1. AlN (aluminum nitride), complex of Al-site Si and a vacant N site, charge -1, spin 1/2, about Cs symmetry, nucleus: N with 1 Si at 1.87 Å and 3 Al at 1.90 to 1.93 Å, 4.13 Å from the atom with the most spin, mean of 2 alike: PBEsol on HSE06 geometries ¹⁴N isotropic hyperfine coupling constant 8.57 MHz, dipolar hyperfine coupling T of ¹⁴N (A∥ = A_iso + 2T) 0.76 MHz, e²Qq/h (¹⁴N) 0.95 MHz, integrated spin magnetization in the atom's Voronoi volume 0.018 electrons